Computed values

According to LDA, GaAlAs2 (space group P3m1, No. 156) ((0001) in-plane biaxial strain of +1.5%) has a mean atomic volume of 22.7 Å³/atom.